DFT results

Calculations on Rb2Ni(SO4)2·6H2O (space group P21/c) with r2SCAN+U yield a Bader volume averaged over Rb sites of 26.9 Å^3, a Bader volume averaged over Ni sites of 9.0 Å^3, a Bader volume averaged over H sites of 1.7 Å^3, a Bader volume averaged over S sites of 3.6 Å^3 and a Bader volume averaged over O sites of 17.3 Å^3.